First-principles data

Crystal  Symmetry  Case  Method  Remark  Result
Zr at the Σ17 (410) symmetric tilt grain boundary ([001] tilt axis) in fcc Cu  -  substitutional at the most compressed Cu site, one solute per 0.79 nm²  r2SCAN  this method missed its lab check  segregation energy from a substitutional site in bulk Cu (negative if bound) 0.77 eV
bare monoclinic ZrO2(-111)  -  surface O atom (bonded to 3 Zr, and to Hf of the adsorbate; 0.4 Å below the adsorbate-free surface's top heavy atom) beside intact adsorbed Hf(NEtMe)4, coverage 0.75 per nm²  r²SCAN+rVV10  -  shortest bond length O-Zr 2.20 Å; longest bond length O-Zr 2.36 Å; bond length O-Hf (to the adsorbate) 2.37 Å
AlP  F-43m  Frank partial of vacancy type, Burgers vector 1/3⟨111⟩, line along ⟨110⟩, fault plane (111), lowest core structure found, dipole array with cores 19 Å apart  dielectric-dependent r²SCAN hybrid on r²SCAN geometries  not checked against measurements  line energy (core, elastic and stacking fault parts, mean of the Al and P cores) 1.234 eV/Å
Li2CdPb  No. 216  r2SCAN lattice parameters and atomic positions  PBEsol + Boltzmann transport with a constant mean free path  not checked against measurements; the lattice has imaginary phonons at 295 K in one or more functionals  transverse orbital magnetoresistance Δρ/ρ (averaged over three axes, with field times mean free path at 100 T nm) 3.8 %; transverse orbital magnetoresistance Δρ/ρ (averaged over three axes, with field times mean free path at 1000 T nm) 120 %; longitudinal orbital magnetoresistance Δρ/ρ (averaged over three axes, with field times mean free path at 100 T nm) 3.9 %; longitudinal orbital magnetoresistance Δρ/ρ (averaged over three axes, with field times mean free path at 1000 T nm) 70 %